Within r2SCAN+rVV10, Ir2OS3 [P2_1/c] is found to have a ρ_calc of 9.10 g/cm^3, an E_hull (compound itself excluded from the hull) of 99 meV per atom and a cohesion energy of 5.11 eV/atom.
Within r2SCAN+rVV10, ZnGaPO [P21] is found to have a ρ_calc of 4.74 g/cm^3, an E_hull (compound itself excluded from the hull) of 64 meV per atom and a cohesion energy of 3.83 eV/atom.
Zr3InN5 [Pm] was studied in r2SCAN, where its ρ_calc equals 5.81 g/cm^3, its E_hull (compound itself excluded from the hull) equals 142 meV per atom and its cohesion energy equals 6.11 eV/atom.
HgCuSbSe3 [Cc] was studied in r2SCAN+rVV10, where its ρ_calc equals 7.09 g/cm^3, its E_hull (compound itself excluded from the hull) equals 46 meV per atom and its cohesion energy equals 2.83 eV/atom.
Within r2SCAN, GaFeIr2 [P4/mcc] is found to have a ρ_calc of 15.53 g/cm^3, an E_hull (compound itself excluded from the hull) of 16 meV per atom, a cohesion energy of 5.77 eV/atom and a density of states at the Fermi level of 0.34 per eV per atom.
NiCuO3 [R-3] was studied in r2SCAN, where its ρ_calc equals 6.19 g/cm^3, its E_hull (compound itself excluded from the hull) equals 23 meV per atom, its cohesion energy equals 4.25 eV/atom and its density of states at the Fermi level equals 0.35 per eV per atom.
PtY2Se4 [P4_2/n] was studied in r2SCAN+rVV10, where its ρ_calc equals 6.64 g/cm^3, its E_hull (compound itself excluded from the hull) equals 68 meV per atom and its cohesion energy equals 5.27 eV/atom.
Within r2SCAN+rVV10, TaSn2O6 [Cmmm] is found to have a ρ_calc of 7.60 g/cm^3, an E_hull (compound itself excluded from the hull) of 114 meV per atom, a cohesion energy of 5.86 eV/atom and a density of states at the Fermi level of 0.06 per eV per atom.